| Compound | Case | Functional | Remark | Result |
|---|---|---|---|---|
| a-SiO2 with 4.1 surface OH sites per nm² | band of the antisymmetric C-H stretch of CH3 bonded to O (the higher in wavenumber of 2 such; 3 modes per cell) at the reacting site after the step O-H* + O-Hf(OMe)3* → (O)2Hf(OMe)2* + MeOH (earlier: Hf(OMe)4 monomer binds at O-H and loses OMe as MeOH), 1.5 nm² cell | r²SCAN+rVV10 | not checked against measurements; one small patch, and a learned potential made the glass; the product may have lower forms | out-of-plane IR intensity per cell 18 km/mol |
| β-Si3N4(0001) surface terminated with 6.0 NH2 and 6.0 NH per nm² | band of the symmetric N-H stretch of weakly hydrogen-bonded NH2 bonded to Si (one mode per cell) at the reacting site after the step N-H* + Hf(NEtMe)4 → N-Hf(NEtMe)3* + HNEtMe, 1.5 nm² cell | GGA-PBEsol | not checked against measurements; the product may have lower forms; rough, from few k-points | I_IR per cell (in-plane, x + y) 190 km/mol |
| otherwise H-covered Si(001)-2×1 | band of the bend of GeH bonded to Ge and two Si (2 modes per cell) at the reacting site after the step GeH4(g) → GeH3* + H* (at the two atoms of one dimer (bare Ge and bare Ge)), 2.4 nm² cell | r²SCAN+rVV10 | not checked against measurements; the product may have lower forms | out-of-plane IR intensity per cell 0.5 km/mol |